Task: estimate the r²SCAN result for rhombohedral Cu<sub>3</sub>NiCr<sub>8</sub>S<sub>16</sub> (R3m).
Answer: elastic shear modulus 37 GPa and Young's modulus (Y) 97 GPa

Q: What does HSE give for hexagonal KZnSb (P-6m2)?
A: The calculated band gap E<sub>g</sub> is 1.19 eV.

Q: What does r²SCAN give for rhombohedral Cs<sub>2</sub>B<sub>12</sub>I<sub>12</sub> (R-3)?
A: The heat of formation is -0.51 eV/atom.

Task: estimate the r²SCAN result for Yb2Fe3O7 (P63/mmc).
Answer: calculated band gap E<sub>g</sub> 0.00 eV

Q: What does HSE give for monoclinic Cs<sub>2</sub>Ca<sub>2</sub>TeO<sub>6</sub> (C2/m)?
A: The calculated band gap E<sub>g</sub> is 4.40 eV.

Task: estimate the r2SCAN+U result for a monoclinic ZnCrF<sub>5</sub>(10-2) slab (C2/c).
Answer: surface energy γ 0.62 J/m²

Q: What does r²SCAN give for CaH4P2O8 (P-1)?
A: The elastic shear modulus is 29 GPa and the Young's modulus (Y) is 73 GPa.

Task: estimate the AFQMC on cohesion (against r2SCAN) result for monoclinic Li<sub>5</sub>YO<sub>4</sub> (P2/m).
Answer: AFQMC correction to E<sub>coh</sub> 0.07 eV/atom